Simulation summary

ZrNiAl-type LaPtSn
functional: r²SCAN
plasma energy: 2.1 eV
root mean square Fermi speed: 0.39 ×10⁶ m/s
states of both spins at Fermi level: 0.25 per eV per atom
electron phonon coupling lambda: 0.18
transport electron phonon coupling: 0.20
phonon energy below which half of the transport coupling lies: 9.2 meV

CaPtSi₃ (space group I4mm)
functional: r²SCAN
phonon-limited resistivity at 300 K: 23.0 μΩ cm

BaMn₂O(PO₄)₂ (space group C2)
functional: r2SCAN+U and HSE06
static permittivity: 8.8

Sb₂OSeS (space group C2/m)
functional: r2SCAN+rVV10
energy above hull: 3 meV/atom
cohesive energy: 3.53 eV/atom
density: 5.39 g/cm³
formation energy with spin-orbit coupling: -0.674 eV/atom